Computed values

Within HSE06@PBE, ordered GaP₀.₈₇₅As₀.₁₂₅ in No. 216 ((111)-plane biaxial strain: +1.5%) is found to have a theoretical smallest direct gap of 1.853 eV.
ordered Sn₀.₂Si₀.₈C in No. 119 was studied in PBEsol (remark: without LO-TO splitting), where its top optical phonon equals 874 cm-1.
Within PBEsol, Pt₃Se₈Ta₂ in No. 55 ((001)-plane biaxial strain: -3%) is found to have an energy relative to the unstrained cell of 9.323 meV/atom and a mean in-plane stress, positive in tension of -2.337 GPa.
ordered AlP₀.₅As₀.₅ in No. 156 (under uniaxial strain of +3% in the [0001] direction) was studied in r2SCAN+D3(BJ), where its mean electronic relative permittivity equals 7.773.